DFT results

1. LaPd3S4 in Pm-3n: linear response in r2SCAN electron-phonon coupling strength 0.44
2. Mo7Ti in P4/mmm, No. 123: linear response in r2SCAN electron-phonon coupling strength 0.28
3. Tc2Si in I4/mmm, No. 139: linear response in PBEsol electron-phonon coupling strength 0.43
4. D022 niobium trialuminide: linear response in r2SCAN electron-phonon coupling strength 0.08
5. Sc5Se6 in C2/m, No. 12: linear response in r2SCAN electron-phonon coupling strength 0.38
6. L10 ZnPd: linear response in r2SCAN electron-phonon coupling strength 0.18
7. Pd4Sr2As3 in I-4m2, No. 119: linear response in PBEsol electron-phonon coupling strength 0.44
8. Ta2ZrC3 in Immm, No. 71: linear response in r2SCAN electron-phonon coupling strength 0.70